phonons at Γ and the response to a field (r²SCAN) gives chalcopyrite BeSiAs<sub>2</sub> a low-frequency dielectric constant used as input to AMSET of 10.6 and a ħω_po of 52 meV. phonons at Γ and the response to a field (r²SCAN) predicts that HgCu<sub>2</sub>SiTeS<sub>3</sub> (space group #8) has a low-frequency dielectric constant used as input to AMSET of 15.6 and a ħω_po of 15 meV. phonons at Γ and the response to a field (r²SCAN) predicts that InGa<sub>2</sub>N<sub>3</sub> (indium gallium nitride) (space group #36) has a low-frequency dielectric constant used as input to AMSET of 11.1 and a ħω_po of 82 meV. phonons at Γ and the response to a field (r²SCAN+rVV10) gives AgGa<sub>5</sub>Te<sub>8</sub> (silver gallium telluride) (space group #111) a low-frequency dielectric constant used as input to AMSET of 12.6 and a ħω_po of 21 meV. phonons at Γ and the response to a field (r²SCAN+rVV10) gives CdP<sub>4</sub> (cadmium tetraphosphide) (space group #14) a low-frequency dielectric constant used as input to AMSET of 20.9 and a ħω_po of 11 meV. phonons at Γ and the response to a field (r²SCAN) gives chalcopyrite copper gallium selenide (space group #122) (temperature: 300, bands: hse06, carriers: electrons, doping: 19) a low-frequency dielectric constant used as input to AMSET of 12.0 and a ħω_po of 30 meV. phonons at Γ and the response to a field (r²SCAN) predicts that Na<sub>2</sub>GeO<sub>3</sub> (sodium germanate) (space group #36) has a low-frequency dielectric constant used as input to AMSET of 5.7 and a ħω_po of 59 meV. phonons at Γ and the response to a field (r²SCAN+rVV10) predicts that InCdSbTe (space group #31) (temperature: 600, bands: hse06, carriers: electrons, doping: 19) has a low-frequency dielectric constant used as input to AMSET of 13.4 and a ħω_po of 20 meV. phonons at Γ and the response to a field (r²SCAN) predicts that SrZrO<sub>3</sub> (SZO) (space group #62) has a low-frequency dielectric constant used as input to AMSET of 35.7 and a ħω_po of 72 meV. phonons at Γ and the response to a field (r²SCAN+rVV10) predicts that Bi<sub>2</sub>AsS<sub>2</sub> (space group #12) (temperature: 600, carriers: electrons, doping: 19) has a low-frequency dielectric constant used as input to AMSET of 41.3 and a ħω_po of 22 meV. phonons at Γ and the response to a field (r²SCAN+rVV10) predicts that CuBe<sub>2</sub>GaTe<sub>4</sub> (copper beryllium gallium telluride) (space group #121) has a low-frequency dielectric constant used as input to AMSET of 10.2 and a ħω_po of 35 meV. phonons at Γ and the response to a field (r²SCAN+rVV10) predicts that AgMgInSe<sub>3</sub> (silver magnesium indium selenide) (space group #8) has a low-frequency dielectric constant used as input to AMSET of 9.1 and a ħω_po of 27 meV. phonons at Γ and the response to a field (r²SCAN) predicts that CdZn<sub>4</sub>Se<sub>5</sub> (cadmium zinc selenide) (space group #82) (temperature: 900, bands: hse06, carriers: electrons, doping: 19) has a low-frequency dielectric constant used as input to AMSET of 9.7 and a ħω_po of 29 meV. phonons at Γ and the response to a field (r²SCAN+rVV10) predicts that 2H-SnS2 (space group P-3m1) (temperature: 600, bands: hse06, carriers: holes, doping: 19) has a low-frequency dielectric constant used as input to AMSET of 13.2 and a ħω_po of 39 meV. phonons at Γ and the response to a field (r²SCAN+rVV10) gives Ca2AsBr (space group R-3m) (temperature: 900, bands: hse06, carriers: holes, doping: 19) a low-frequency dielectric constant used as input to AMSET of 11.9 and a ħω_po of 25 meV. phonons at Γ and the response to a field (r²SCAN) gives monoclinic indium tantalate a low-frequency dielectric constant used as input to AMSET of 17.1 and a ħω_po of 72 meV. phonons at Γ and the response to a field (r²SCAN+rVV10) gives Sr5P8 (space group C2/m) a low-frequency dielectric constant used as input to AMSET of 17.1 and a ħω_po of 23 meV. phonons at Γ and the response to a field (r²SCAN) predicts that BeMgGe<sub>2</sub>P<sub>4</sub> (space group #82) has a low-frequency dielectric constant used as input to AMSET of 11.0 and a ħω_po of 50 meV. phonons at Γ and the response to a field (r²SCAN+rVV10) gives TaSr<sub>3</sub>Sb<sub>3</sub>O (space group #62) a low-frequency dielectric constant used as input to AMSET of 12.9 and a ħω_po of 20 meV. phonons at Γ and the response to a field (r²SCAN+rVV10) gives TlPt2Se3 (space group P-3m1) (temperature: 900, bands: hse06, carriers: holes, doping: 19) a low-frequency dielectric constant used as input to AMSET of 23.1 and a ħω_po of 12 meV. phonons at Γ and the response to a field (r²SCAN) predicts that CuGa2AsS2 (space group I-4m2) has a low-frequency dielectric constant used as input to AMSET of 12.1 and a ħω_po of 37 meV. phonons at Γ and the response to a field (r²SCAN+rVV10) gives TlLaTe<sub>4</sub> (thallium lanthanum telluride) (space group #125) a low-frequency dielectric constant used as input to AMSET of 18.0 and a ħω_po of 11 meV. phonons at Γ and the response to a field (r²SCAN+rVV10) predicts that B2AsP (space group I-42d) has a low-frequency dielectric constant used as input to AMSET of 9.2 and a ħω_po of 84 meV. phonons at Γ and the response to a field (r²SCAN+rVV10) gives chalcopyrite magnesium silicon arsenide (temperature: 600, carriers: electrons, doping: 19) a low-frequency dielectric constant used as input to AMSET of 10.8 and a ħω_po of 44 meV. phonons at Γ and the response to a field (r²SCAN) predicts that Si<sub>2</sub>BP (space group #122) has a low-frequency dielectric constant used as input to AMSET of 11.8 and a ħω_po of 80 meV. phonons at Γ and the response to a field (r²SCAN+rVV10) predicts that Cs<sub>2</sub>P<sub>2</sub>S<sub>6</sub> (space group #71) has a low-frequency dielectric constant used as input to AMSET of 5.3 and a ħω_po of 18 meV. phonons at Γ and the response to a field (r²SCAN+rVV10) predicts that CuBaSiTe<sub>3</sub> (space group #7) has a low-frequency dielectric constant used as input to AMSET of 11.9 and a ħω_po of 14 meV. phonons at Γ and the response to a field (r²SCAN) predicts that Mg2Sn2As3P (space group C2) (temperature: 900, bands: hse06, carriers: electrons, doping: 19) has a low-frequency dielectric constant used as input to AMSET of 11.7 and a ħω_po of 34 meV. phonons at Γ and the response to a field (r²SCAN+rVV10) predicts that MgGa<sub>2</sub>SnN<sub>4</sub> (magnesium gallium tin nitride) (space group #7) (temperature: 900, bands: hse06, carriers: electrons, doping: 19) has a low-frequency dielectric constant used as input to AMSET of 9.8 and a ħω_po of 86 meV. phonons at Γ and the response to a field (r²SCAN+rVV10) gives Sr3Ge2P4 (space group P21/c) a low-frequency dielectric constant used as input to AMSET of 15.2 and a ħω_po of 31 meV. phonons at Γ and the response to a field (r²SCAN) predicts that Cu<sub>2</sub>GaAlSe<sub>4</sub> (copper gallium aluminum selenide) (space group #82) has a low-frequency dielectric constant used as input to AMSET of 10.2 and a ħω_po of 34 meV. phonons at Γ and the response to a field (r²SCAN) gives LiGaS2 (space group Pna21) a low-frequency dielectric constant used as input to AMSET of 7.3 and a ħω_po of 48 meV.